Compound; Space group; Theory; Formation energy [eV atom⁻¹]
Na5AgP2 (sodium silver phosphide); P6_3/mmc; DFT (r2SCAN); -0.43
CsK2Ho(PO4)2; P-3m1; DFT (r2SCAN); -2.83
LiHBrCl; Cm; r²SCAN+rVV10; -1.15
SrZn2Al; Cmcm; DFT (r2SCAN); -0.23
TcO3 (technetium oxide); Pm-3m; DFT (r2SCAN); -1.45
FrBi2S4; P-1; r²SCAN+rVV10; -0.67
MgTiPt4Zn2 intermetallic; P4/mmm; DFT (r2SCAN); -0.81
Sc2RuB6; Pbam; DFT (r2SCAN); -0.84
CrTi2(PO4)3; C2/c; r²SCAN+U; -2.70
CuAg8; P-31m; DFT (r2SCAN); 0.05
Na2HgSnCl6 (sodium mercury tin chloride); R3; r²SCAN+rVV10; -1.44
C6H2KN3O7; P2_1/m; r²SCAN+rVV10; -0.36
Rb3HfF7 (rubidium hafnium fluoride); Cm; DFT (r2SCAN); -3.55
Na4U3TiN8; C2; DFT (r2SCAN); -1.21
Pr5C2Br9; P2_1/c; r²SCAN+rVV10; -1.80
MgFeB14; Imma; DFT (r2SCAN); -0.08
Rb2Po; Fm-3m; r²SCAN+rVV10; -1.06
Ti4Cr2In5 intermetallic; P2/m; DFT (r2SCAN); -0.10
Rh3Ga4; R-3m; DFT (r2SCAN); -0.64
FeHgAsO; P4/nmm; DFT (r2SCAN); -0.35
YCr4Al8 intermetallic; I4/mmm; DFT (r2SCAN); -0.31
Ca5MgTe6 (calcium magnesium telluride); C2/m; r²SCAN+rVV10; -1.76
C10H20O4; P-1; r²SCAN+rVV10; -0.35
Sn2(BF4)F3; Pnma; r²SCAN+rVV10; -2.73
Li2PdF5; Cmcm; DFT (r2SCAN); -2.30
Pu2ClF4; R-3m; r²SCAN+U; -3.72
Ni2SnSe3 (nickel tin selenide); P-3m1; DFT (r2SCAN); -0.35
Zr4CoAg; P4/mmm; DFT (r2SCAN); -0.15
TiV2S4 (titanium vanadium sulfide); C2/m; DFT (r2SCAN); -1.40
RuCuZnGa intermetallic; F-43m; DFT (r2SCAN); -0.15
Cs3RbCd2Pb2 intermetallic; Pm; DFT (r2SCAN); -0.28
C12H8Br2N2O2Os; Pc; r²SCAN+rVV10; -0.21